When H-LaBO<sub>3</sub> (-2% axial strain in the [001] direction) is calculated with PBE, the d<sub>max</sub> from O to its first coordination shell is 1.384 angstrom and the mean transverse normal strain is 0.455 %.
We ran PBEsol on monoclinic HfMo<sub>2</sub>O<sub>8</sub> (space group C2/c) (-2% (001) biaxial strain) and found that its d<sub>max</sub> from O to its first coordination shell is 2.408 angstrom and its ε<sub>zz</sub> (z normal to the (001) plane) is 1.511 %.
We ran PBE on Cu<sub>2</sub>NiO<sub>4</sub> (space group Imma) (-0.5% (001) biaxial strain) and found that its d<sub>max</sub> from O to its first coordination shell is 1.985 angstrom and its ε<sub>zz</sub> (z normal to the (001) plane) is 0.718 %.
When ordered Hf<sub>0.5</sub>Zr<sub>0.5</sub>O<sub>2</sub> (space group Cmmm) (-1% (001) biaxial strain) is calculated with PBEsol, the d<sub>max</sub> from O to its first coordination shell is 2.092 angstrom and the ε<sub>zz</sub> (z normal to the (001) plane) is 0.671 %.
When CdSnSiGeO<sub>7</sub> (space group P1) (-2% (001) biaxial strain) is calculated with PBE, the d<sub>max</sub> from O to its first coordination shell is 1.780 angstrom and the ε<sub>zz</sub> (z normal to the (001) plane) is 2.279 %.
We ran r²SCAN on Sn<sub>2</sub>ZrTiO<sub>6</sub> (space group Pmm2) and found that its d<sub>max</sub> from O to its first coordination shell is 2.123 angstrom.
We ran PBE on BeCo<sub>2</sub>O<sub>3</sub> (space group Imm2) (-3% (001) biaxial strain) and found that its d<sub>max</sub> from O to its first coordination shell is 1.687 angstrom and its ε<sub>zz</sub> (z normal to the (001) plane) is 4.218 %.
We ran PBE on TiVP<sub>4</sub>O<sub>14</sub> (space group P1) (-2% (001) biaxial strain) and found that its d<sub>max</sub> from O to its first coordination shell is 1.620 angstrom and its ε<sub>zz</sub> (z normal to the (001) plane) is 2.110 %.
We ran PBE on γ-TeO<sub>2</sub> (space group P2<sub>1</sub>2<sub>1</sub>2<sub>1</sub>) (+2% (100) biaxial strain) and found that its d<sub>max</sub> from O to its first coordination shell is 2.109 angstrom and its ε<sub>zz</sub> (z normal to the (100) plane) is -0.245 %.
When KLaZr<sub>2</sub>O<sub>6</sub> (space group Pmma) (-0.75% (001) biaxial strain) is calculated with PBE, the d<sub>max</sub> from O to its first coordination shell is 2.397 angstrom and the ε<sub>zz</sub> (z normal to the (001) plane) is 0.517 %.
When MgZnO2 (space group Pmmn) (+2.4% uniaxial strain along [001]) is calculated with r²SCAN, the d<sub>max</sub> from O to its first coordination shell is 2.178 angstrom and the mean transverse normal strain is -0.594 %.
When perovskite TiFeO3 (space group Pnma) (+2% biaxial strain in the (100) plane) is calculated with PBEsol (remark: not the ground state), the d<sub>max</sub> from O to its first coordination shell is 2.054 angstrom and the ε<sub>zz</sub> (z normal to the (100) plane) is -1.882 %.
We ran PBEsol on SiO<sub>2</sub> (space group Ima2) (-0.75% axial strain in the [100] direction) and found that its d<sub>max</sub> from O to its first coordination shell is 1.623 angstrom and its mean transverse normal strain is 0.393 %.
When LaScO<sub>3</sub> (space group C2/m) (under an applied pressure of 6 GPa) is calculated with PBE, the d<sub>max</sub> from O to its first coordination shell is 2.585 angstrom and the volume strain ε<sub>V</sub> is -4.819 %.
We ran rVV10 on SnSO<sub>4</sub> (space group Pnma) (under an applied pressure of 9 GPa) and found that its d<sub>max</sub> from O to its first coordination shell is 1.506 angstrom and its volume strain ε<sub>V</sub> is -13.53 %.
We ran r²SCAN on BaSnHf<sub>2</sub>O<sub>6</sub> (space group Pmm2) (+1.6% (001) biaxial strain) and found that its d<sub>max</sub> from O to its first coordination shell is 2.128 angstrom and its ε<sub>zz</sub> (z normal to the (001) plane) is -1.057 %.
We ran r²SCAN on La3NbO7 (space group Cmcm) (-1.2% uniaxial strain along [100]) and found that its d<sub>max</sub> from O to its first coordination shell is 2.432 angstrom and its mean transverse normal strain is 0.486 %.
When Ga3AlO6 (space group Cm) (+1% biaxial strain in the (001) plane) is calculated with PBE, the d<sub>max</sub> from O to its first coordination shell is 2.113 angstrom and the ε<sub>zz</sub> (z normal to the (001) plane) is -0.544 %.
When OsSnO (space group Pmn21) (-1.2% biaxial strain in the (001) plane) is calculated with PBEsol, the d<sub>max</sub> from O to its first coordination shell is 2.210 angstrom.
We ran PBEsol on TaVO<sub>5</sub> (space group P2/m) (under an applied pressure of 10 GPa) and found that its d<sub>max</sub> from O to its first coordination shell is 2.037 angstrom and its volume strain ε<sub>V</sub> is -7.674 %.
When Pb<sub>2</sub>ZrSnO<sub>6</sub> (space group Amm2) (-1% (100) biaxial strain) is calculated with r²SCAN, the d<sub>max</sub> from O to its first coordination shell is 2.141 angstrom and the ε<sub>zz</sub> (z normal to the (100) plane) is 0.635 %.
We ran r²SCAN on GeSi<sub>2</sub>O<sub>6</sub> (space group C222) (+2.4% (100) biaxial strain) and found that its d<sub>max</sub> from O to its first coordination shell is 1.735 angstrom and its ε<sub>zz</sub> (z normal to the (100) plane) is -2.340 %.
We ran PBEsol on Ce2HfO6 (space group Immm) and found that its d<sub>max</sub> from O to its first coordination shell is 2.819 angstrom.
When ScLuTa<sub>2</sub>O<sub>8</sub> (space group P2) (-1.5% axial strain in the [001] direction) is calculated with PBE, the d<sub>max</sub> from O to its first coordination shell is 2.308 angstrom and the mean transverse normal strain is 0.476 %.